## a-HfO2 with OH coverage of 6.7 nm⁻², C atom (in CH3Cl2Si; bonded to 3 H and Si) of reacted SiMeCl3 (split into CH3Cl2Si (on O) and Cl (on Hf)), coverage 0.84 per nm²
PBEsol ΔSCF on r2SCAN+rVV10 geometries results
remark: its lab check passed, but had no case like this; one small patch, and a learned potential made the glass; other products may be lower
core-level C 1s binding energy (from the vacuum level of the adsorbate-free surface, calibrated to one measured line): 289.01 eV

## clean Ru(0001), C atom (bonded to H and 2 C, and to 2 Ru of the surface) of intact adsorbed Mo(C6H6)2, coverage 0.99 per nm²
RPBE ΔSCF on r2SCAN+rVV10 geometries results
remark: its lab check passed, but had no case like this; partly dissociated, with a bond stretched by over 18%; at best metastable, as a reacted form is lower
core-level C 1s binding energy (from the Fermi level, calibrated to one measured line): 284.67 eV

## α-cristobalite SiO2(101) with 4.9 single silanols per nm², C atom (in C2H4Al; bonded to 2 H, C and Al; one of 2 alike) of the adsorbed product of the step O-AlEt2* → O-Al(CH2CH2)* + C2H6 (earlier: AlEt3 monomer binds at O-H and loses Et as C2H6), coverage 0.61 per nm²
r2SCAN ΔSCF on r2SCAN+rVV10 geometries results
remark: its lab check passed, but had no case like this; the product may have lower forms
core-level C 1s binding energy (from the vacuum level of the adsorbate-free surface, calibrated to one measured line): 288.39 eV

## β-Si3N4 (0001) facet functionalized with NH2 at 6.0/nm² and NH at 6.0/nm², C atom (in a molecule with no bond to the surface; bonded to H, 2 C and Hf; one of 8 alike) of intact adsorbed Hf(MeCp)2Me(OMe), coverage 0.67 per nm²
HSE06 ΔSCF on r2SCAN+rVV10 geometries results
remark: its lab check passed, but had no case like this
core-level C 1s binding energy (from the vacuum level of the adsorbate-free surface, calibrated to one measured line): 288.90 eV

## pristine rutile TiO2(110), C atom (in C3H9Si; bonded to 3 H and Si; C-Si 1.88 Å) of reacted SiMe3Cl (split into C3H9Si (on O) and Cl (on Ti)), coverage 0.87 per nm²
r2SCAN ΔSCF on r2SCAN+rVV10 geometries results
remark: its lab check passed, but had no case like this; other products may be lower
core-level C 1s binding energy (from the vacuum level of the adsorbate-free surface, calibrated to one measured line): 289.53 eV

## hydroxylated α-Al2O3(0001) (15.3 bridging OH/nm²), C atom (in CH3Ga; bonded to 3 H and Ga) of the adsorbed product of the step O-H* + O-GaMe2* → (O)2GaMe* + CH4 (earlier: GaMe3 binds at O-H and loses Me as CH4), coverage 0.73 per nm²
r2SCAN ΔSCF on r2SCAN+rVV10 geometries results
remark: its lab check passed, but had no case like this; the product may have lower forms
core-level C 1s binding energy (from the vacuum level of the adsorbate-free surface, calibrated to one measured line): 288.49 eV

## clean TiN(100) surface, C atom (in CH3; bonded to 3 H, and to Ti of the surface; one of 2 alike) of the adsorbed product of the step InMe2* → InMe* + Me* (earlier: InMe3 dissociates at its bond to Me), coverage 0.86 per nm²
PBEsol ΔSCF on r2SCAN+rVV10 geometries results
remark: its lab check passed, but had no case like this; the program warned about the relaxation's electronic state; the product may have lower forms
core-level C 1s binding energy (from the Fermi level, calibrated to one measured line): 283.10 eV

## ZrO2(-111) (monoclinic, clean surface), C atom (bonded to H, 2 C and Mg; one of 3 alike) of intact adsorbed MgCp2, coverage 0.75 per nm²
PBEsol ΔSCF on r2SCAN+rVV10 geometries results
remark: its lab check passed, but had no case like this; partly dissociated, with a bond stretched by over 18%
core-level C 1s binding energy (from the vacuum level of the adsorbate-free surface, calibrated to one measured line): 289.25 eV